Relaxed structures from a DFT study of these cases:
- a regular Si-Si bond with added N near the interface of SiO2 on Si(001)
- a regular Si-Si bond near the interface of SiO2 on Si(001)

They can include metastable forms and reference structures, such as a clean host or a free molecule. Learned potentials proposed many of the starting structures, and made any amorphous part.

A periodic cell (H6NO86Si166, charge -1), relaxed in HSE06:
259
Lattice="12.1738 0 0 0 12.1738 0 -0.3008 0.1299 29.8115" pbc="T T T"
O 1.104 8.366 0.032
O 3.825 1.417 0.247
O 5.845 6.08 0.197
Si 9.344 11.296 0.163
Si 11.822 7.711 0.506
Si 2.566 8.997 0.456
O 10.4 10.115 0.454
Si 2.274 0.959 0.568
Si 5.312 1.957 0.703
Si 4.39 5.547 0.724
Si 7.11 10.57 0.666
Si 11.837 3.913 0.801
Si 7.354 6.473 0.809
Si 9.489 3.321 1.014
O 9.869 0.275 1.149
Si 2.341 11.015 1.719
Si 6.114 0.1 1.943
Si 3.492 7.352 1.909
Si 7.174 8.554 1.922
Si 10.904 9.402 1.857
Si 1.08 2.439 1.983
Si 12.029 5.919 1.958
Si 4.797 3.723 2.131
Si 8.289 4.91 2.229
Si 9.637 1.412 2.302
Si 0.492 10.404 3.151
Si 4.18 11.574 3.179
Si 2.888 3.121 3.349
Si 1.695 6.651 3.278
Si 5.325 7.998 3.286
Si 9.028 9.06 3.298
Si 10.204 5.557 3.413
Si 7.779 0.674 3.492
Si 11.571 1.777 3.5
Si 6.567 4.2 3.571
Si 3.52 1.208 4.602
Si 1.09 8.556 4.562
Si 10.864 3.687 4.715
Si 2.327 4.92 4.731
Si 5.957 6.164 4.697
Si 4.734 9.795 4.654
Si 8.43 10.919 4.667
Si 12.106 12.082 4.737
Si 9.629 7.346 4.777
Si 7.149 2.407 4.9
Si 1.752 0.584 6.04
Si 11.493 7.975 6.039
Si 2.902 9.151 5.987
Si 6.583 10.346 6.026
Si 5.277 1.786 6.101
Si 9.047 3.061 6.099
Si 0.5 4.298 6.072
Si 4.157 5.525 6.067
Si 7.782 6.726 6.081
Si 10.236 11.537 6.054
Si 9.653 1.213 7.406
Si 1.12 2.44 7.381
Si 4.74 3.667 7.405
Si 8.41 4.892 7.428
Si 12.077 6.133 7.403
Si 3.531 7.349 7.399
Si 7.181 8.543 7.429
Si 10.852 9.749 7.439
Si 2.333 10.949 7.404
Si 5.958 12.149 7.42
Si 7.805 0.622 8.743
Si 11.473 1.841 8.754
Si 2.928 3.061 8.758
Si 6.576 4.26 8.764
Si 10.25 5.512 8.758
Si 1.722 6.719 8.764
Si 5.361 7.923 8.779
Si 9.018 9.132 8.787
Si 0.505 10.383 8.774
Si 4.145 11.538 8.777
Si 3.543 1.227 10.1
Si 7.213 2.445 10.114
Si 10.877 3.68 10.109
Si 2.345 4.887 10.119
Si 5.963 6.078 10.137
Si 9.614 7.292 10.144
Si 1.097 8.539 10.106
Si 4.759 9.738 10.139
Si 8.415 10.984 10.111
Si -0.094 12.216 10.128
Si 5.375 1.829 11.445
Si 1.728 0.647 11.487
Si 9.041 3.091 11.464
Si 0.544 4.262 11.477
Si 4.146 5.479 11.521
Si 7.792 6.662 11.51
Si 11.455 7.915 11.463
Si 2.922 9.117 11.456
Si 6.59 10.38 11.466
Si 10.239 11.612 11.461
Si 9.663 1.287 12.817
Si 4.789 3.622 12.844
Si -0.053 6.091 12.806
Si 7.169 8.533 12.787
Si 10.813 9.754 12.772
Si 2.312 10.947 12.771
Si 5.98 12.208 12.825
Si 1.172 2.469 12.892
Si 8.424 4.849 12.917
Si 3.512 7.328 12.857
Si 8.97 9.183 14.115
Si 0.482 10.31 14.091
Si 4.125 11.54 14.122
Si 7.813 0.735 14.151
Si 11.481 1.885 14.204
Si 10.337 5.5 14.175
Si 1.718 6.68 14.245
Si 5.356 7.96 14.162
Si 3.039 2.997 14.282
Si 6.556 4.209 14.276
Si 9.702 7.387 15.427
Si 8.359 11.055 15.424
Si -0.115 12.139 15.419
Si 5.961 6.148 15.489
Si 4.757 9.771 15.534
Si 3.582 1.085 15.618
Si 10.917 3.702 15.614
Si 2.499 4.881 15.591
Si 1.039 8.529 15.553
Si 7.131 2.374 15.735
Si 7.93 6.571 16.647
Si 10.267 11.414 16.718
Si 1.771 0.087 16.795
Si 8.883 3.536 16.849
Si 2.821 9.338 16.809
Si 6.426 10.915 16.751
Si 0.681 4.307 16.906
Si 11.239 8.439 16.874
Si 5.525 1.026 16.993
Si 4.292 5.563 17.017
O 8.283 5.041 17.11
O 10.72 9.932 17.243
O 2.313 10.805 17.308
O 0.406 5.761 17.582
H 4.775 4.336 17.716
H 10.021 0.114 17.895
O 7.83 7.603 17.907
O 3.067 8.408 18.149
O 6.874 10.143 18.14
O 1.279 0.753 18.194
O 1.06 3.331 18.159
O 9.252 3.063 18.373
O 11.336 7.814 18.378
Si 4.139 7.294 18.658
Si 11.71 6.317 18.82
Si 7.021 8.672 18.799
O 10.381 5.428 18.947
Si 1.601 2.085 19.028
O 5.53 8.073 18.955
Si 4.614 1.323 19.211
O 3.211 2.181 19.229
Si 9.669 4.111 19.543
O 4.312 12.015 19.833
O 3.712 6.73 20.145
O 5.652 2.096 20.184
O 0.409 6.294 20.155
O 7.834 8.847 20.177
O 8.368 4.603 20.328
O 0.796 1.981 20.425
O 10.743 3.381 20.463
O 6.06 5.736 20.746
H 2.128 11.044 20.686
H 2.398 7.988 21.038
O 8.035 1.478 21.099
O 8.735 11.159 21.145
Si 3.474 11.416 21.114
O 10.62 0.867 21.163
Si 11.554 2.199 21.171
Si 7.274 4.933 21.443
Si 4.719 6.371 21.391
Si 6.58 2.036 21.508
Si 8.134 9.705 21.516
Si 0.549 6.956 21.619
O 1.659 8.123 21.637
Si 9.138 0.447 21.679
O 4.22 10.124 21.734
O 11.31 7.596 22.032
O 6.738 3.542 22.071
O 3.4 0.397 22.247
O 5.077 7.717 22.195
O 4.057 5.259 22.348
O 6.74 9.825 22.305
O 9.212 9.014 22.468
O 0.905 5.729 22.606
O 7.839 5.871 22.625
Si 5.26 9.268 22.612
O 5.907 1.105 22.656
O 11.83 2.694 22.681
O 10.024 4.603 23.114
O 3.968 2.722 23.224
Si 10.392 8.214 23.194
O 9.068 0.548 23.293
Si 4.393 1.173 23.252
Si 3.935 4.272 23.627
Si 11.049 3.563 23.801
Si 8.961 5.636 23.769
O 9.717 7.029 24.075
Si 1.146 5.361 24.152
O 11.312 9.142 24.152
O 5.034 9.431 24.208
O 2.504 4.529 24.311
O 11.367 0.311 24.439
Si 9.909 0.985 24.598
O 4.314 0.485 24.72
O 10.151 2.577 24.704
O -0.053 4.399 24.673
O 5.087 4.569 24.721
O 1.241 6.725 24.988
O 1.77 12.057 24.95
O 8.292 4.983 25.068
O 4.862 7.096 25.216
Si 5.502 8.553 25.497
O 7.12 8.584 25.64
Si 0.287 12.203 25.58
Si 3.14 0.141 25.786
Si 11.234 9.412 25.759
O 9.17 0.509 25.926
Si 5.039 5.657 25.926
O 9.649 9.515 26.013
O -0.172 10.775 26.218
Si 1.19 7.415 26.449
O -0.233 8.18 26.542
O 0.371 1.335 26.57
Si 7.913 5.17 26.637
O 2.335 8.551 26.551
Si 8.169 9.339 26.636
O 6.418 5.794 26.733
O 2.958 1.425 26.758
O 7.552 10.831 26.844
O 3.329 11.042 26.752
O 3.798 5.26 26.871
O 4.882 9.057 26.905
O 9.092 6.138 27.175
Si 8.326 12.204 27.204
O 7.668 3.72 27.307
Si 3.384 9.523 27.299
Si 1.599 1.957 27.472
O 1.441 6.222 27.531
O 1.786 3.577 27.6
O 7.305 1.183 27.669
Si 2.518 5.027 27.829
O 8.372 8.539 28.008
Si 7.328 2.617 28.431
O 9.311 11.888 28.441
Si 9.121 7.145 28.494
O 1.3 1.253 28.9
O 3.118 9.437 28.892
O 10.65 7.547 28.968
O 5.897 2.65 29.231
H -0.251 4.219 29.188
H 6.034 10.523 29.222
O 3.073 5.163 29.342
O 8.531 2.753 29.484
N 8.33 6.348 29.657

A periodic cell (H6NO86Si166, charge -1), relaxed in HSE06:
259
Lattice="12.1738 0 0 0 12.1738 0 -0.3008 0.1299 29.8115" pbc="T T T"
O 0.991 8.348 0.037
O 3.869 1.394 0.211
Si 9.407 11.265 0.171
O 10.367 9.995 0.435
N 8.356 6.142 0.475
Si 2.47 8.978 0.451
Si 2.328 0.932 0.576
Si 4.234 5.606 0.607
Si 5.327 1.974 0.721
Si 12.057 3.885 0.743
Si 11.784 7.646 0.659
Si 7.118 10.728 0.665
Si 9.758 3.135 0.827
Si 6.777 6.612 1.062
O 10.038 0.164 1.191
Si 8.734 4.968 1.736
Si 2.35 11.011 1.716
Si 3.472 7.398 1.91
Si 7.069 8.76 1.935
Si 10.878 9.401 1.903
Si 6.149 0.196 2.003
Si 1.227 2.45 2.002
Si 4.822 3.844 1.988
Si 0.006 5.854 2.021
Si 9.752 1.361 2.28
Si 6.7 4.824 2.917
Si 0.494 10.437 3.15
Si 4.191 11.642 3.18
Si 3.007 3.205 3.347
Si 1.764 6.694 3.334
Si 5.268 8.154 3.302
Si 8.983 9.12 3.297
Si 10.307 5.557 3.368
Si 7.839 0.813 3.5
Si 11.658 1.83 3.489
Si 3.597 1.291 4.595
Si 7.202 2.763 4.608
Si 6.014 6.302 4.593
Si 1.106 8.605 4.572
Si 8.445 11.012 4.65
Si 10.9 3.708 4.713
Si 9.645 7.367 4.712
Si 4.711 9.912 4.689
Si -0.023 12.13 4.733
Si 2.402 4.962 4.752
Si 1.811 0.647 6.02
Si 5.447 1.921 5.954
Si 9.037 3.106 6.028
Si 4.267 5.561 6.021
Si 7.814 6.77 6.041
Si 11.496 8.008 6.01
Si 2.909 9.214 6.006
Si 6.608 10.425 6.014
Si 10.264 11.594 6.039
Si 0.545 4.341 6.052
Si 6.011 0.097 7.349
Si 9.669 1.284 7.367
Si 1.154 2.485 7.367
Si 4.811 3.7 7.357
Si 8.448 4.932 7.385
Si -0.066 6.176 7.378
Si 3.594 7.385 7.356
Si 7.221 8.599 7.39
Si 10.875 9.794 7.413
Si 2.359 11.016 7.407
Si 7.839 0.678 8.719
Si 11.494 1.888 8.725
Si 2.984 3.106 8.714
Si 6.621 4.307 8.738
Si 10.278 5.552 8.731
Si 1.772 6.758 8.722
Si 4.201 11.621 8.728
Si 5.407 7.975 8.751
Si 9.045 9.18 8.767
Si 0.525 10.431 8.758
Si -0.079 0.09 10.109
Si 3.574 1.278 10.078
Si 7.244 2.493 10.099
Si 10.904 3.722 10.088
Si 2.384 4.924 10.084
Si 5.999 6.122 10.111
Si 9.645 7.331 10.117
Si 1.136 8.576 10.072
Si 4.799 9.804 10.093
Si 8.44 11.035 10.088
Si 5.402 1.873 11.431
Si 0.58 4.298 11.447
Si 11.49 7.946 11.434
Si 2.962 9.163 11.418
Si 6.617 10.426 11.446
Si 10.261 11.655 11.447
Si 1.754 0.686 11.461
Si 9.071 3.128 11.451
Si 4.179 5.518 11.495
Si 7.824 6.699 11.491
Si 10.84 9.786 12.742
Si 2.338 10.982 12.743
Si 6 0.075 12.814
Si 9.681 1.323 12.812
Si 4.81 3.66 12.833
Si -0.026 6.119 12.785
Si 3.538 7.366 12.828
Si 7.192 8.571 12.762
Si 1.194 2.505 12.872
Si 8.45 4.882 12.905
Si 5.38 7.991 14.139
Si 8.995 9.217 14.088
Si 0.509 10.333 14.063
Si 4.142 11.569 14.11
Si 7.83 0.768 14.152
Si 11.505 1.918 14.193
Si 10.366 5.522 14.163
Si 1.744 6.709 14.226
Si 3.054 3.027 14.273
Si 6.581 4.235 14.267
Si 9.719 7.416 15.397
Si 8.375 11.078 15.413
Si -0.096 12.159 15.389
Si 5.977 6.176 15.47
Si 1.059 8.554 15.537
Si 4.773 9.792 15.519
Si 3.588 1.108 15.613
Si 10.933 3.725 15.621
Si 2.501 4.906 15.588
Si 7.145 2.402 15.745
Si 7.948 6.601 16.621
Si 6.442 10.928 16.745
Si 10.289 11.44 16.694
Si 1.773 0.096 16.784
Si 11.249 8.464 16.848
Si 2.841 9.353 16.803
Si 8.896 3.568 16.868
Si 0.692 4.318 16.928
Si 5.53 1.033 16.99
Si 4.309 5.576 16.997
O 8.31 5.081 17.108
O 10.747 9.961 17.224
O 2.335 10.822 17.303
O 0.407 5.757 17.632
H 4.798 4.348 17.69
H 10.051 0.145 17.869
O 7.848 7.636 17.878
O 3.087 8.417 18.143
O 6.873 10.156 18.143
O 1.24 0.744 18.182
O 1.073 3.326 18.171
O 9.24 3.115 18.407
O 11.323 7.833 18.352
Si 4.152 7.291 18.647
Si 11.698 6.353 18.839
Si 7.027 8.678 18.786
Si 1.575 2.06 19.035
O 10.371 5.467 19.015
O 5.545 8.063 18.952
Si 4.597 1.278 19.211
O 3.185 2.119 19.245
Si 9.669 4.139 19.594
O 4.332 11.961 19.842
O 3.737 6.71 20.136
O 5.613 2.078 20.189
O 0.389 6.391 20.179
O 7.827 8.818 20.176
O 0.762 1.957 20.432
O 8.392 4.611 20.433
O 10.746 3.39 20.499
H 2.166 10.907 20.633
O 6.074 5.707 20.814
O 10.569 0.847 21.128
O 7.968 1.393 21.094
H 2.445 7.882 21.098
Si 3.474 11.354 21.106
Si 11.519 2.167 21.181
O 8.754 11.091 21.165
Si 4.711 6.343 21.404
Si 6.528 1.979 21.515
Si 7.264 4.884 21.528
Si 8.127 9.649 21.526
Si 9.106 0.4 21.669
Si 0.558 6.935 21.682
O 1.773 7.988 21.776
O 4.228 10.123 21.835
O 6.717 3.473 22.099
O 3.304 0.372 22.192
O 5.054 7.684 22.222
O 11.393 7.679 22.158
O 4.019 5.224 22.339
O 6.74 9.78 22.324
O 9.174 8.913 22.482
O 5.82 1.056 22.649
O 0.785 5.61 22.585
O 11.756 2.586 22.724
Si 5.27 9.223 22.666
O 7.775 5.771 22.779
Si 4.294 1.126 23.217
O 3.873 2.678 23.2
O 9.941 4.47 23.222
O 9.031 0.514 23.28
Si 10.362 8.191 23.27
Si 3.877 4.226 23.608
Si 10.994 3.435 23.873
Si 8.948 5.568 23.875
Si 1.064 5.286 24.135
O 9.741 6.949 24.102
O 2.458 4.518 24.305
O 11.108 9.164 24.323
O 5.11 9.33 24.279
O 11.275 0.152 24.504
Si 9.831 0.855 24.632
O 4.191 0.407 24.668
O -0.089 4.292 24.704
O 5.039 4.476 24.708
O 10.124 2.438 24.803
O 1.115 6.694 24.911
O 1.655 11.899 24.996
O 8.389 5.036 25.275
O 4.837 6.981 25.262
Si 5.489 8.425 25.575
Si 0.188 12.07 25.656
O 7.097 8.382 25.829
Si 3.056 12.205 25.763
O 9.015 0.291 25.889
Si 4.974 5.526 25.944
Si 11.124 9.307 25.944
Si 1.141 7.33 26.398
O 9.591 9.229 26.405
O 11.872 10.69 26.372
O 2.305 8.444 26.505
O 0.292 1.221 26.616
O -0.266 8.075 26.63
O 2.883 1.313 26.737
O 3.314 10.933 26.71
Si 7.811 4.986 26.777
O 6.324 5.608 26.806
O 3.723 5.121 26.861
Si 8.077 9.082 26.927
O 4.831 8.94 26.959
O 7.532 10.601 27.089
O 7.564 3.459 27.208
Si 3.325 9.427 27.287
Si 8.306 12.013 27.26
O 1.344 6.095 27.419
Si 1.542 1.849 27.477
O 1.714 3.467 27.56
O 7.259 0.961 27.741
O 8.834 5.785 27.74
Si 2.412 4.926 27.778
O 8.105 8.225 28.308
Si 7.36 2.425 28.422
O 9.394 11.836 28.44
O 1.297 1.188 28.929
Si 8.879 6.911 28.929
O 2.997 9.379 28.864
H 0.018 4.303 29.169
H 6.017 10.669 29.241
O 5.989 2.587 29.275
O 8.683 2.614 29.327
O 2.873 5.173 29.3
O 10.416 7.316 29.29
O 5.293 6.412 29.731
